Calculated properties

formula; space group; functional; modulus of elasticity in shear [GPa]; Young's modulus [GPa]
Ca2NiO3Br; P4/nmm, #129; r2SCAN+U+rVV10; 37; 91
Ta2Ru intermetallic; I4/mmm, #139; DFT-r2SCAN; 82; 222
Cu2CdSiSe3S; Pmn2_1, #31; r2SCAN+rVV10; 26; 70
AgCuHgSiSe4; I-4, #82; r2SCAN+rVV10; 18; 49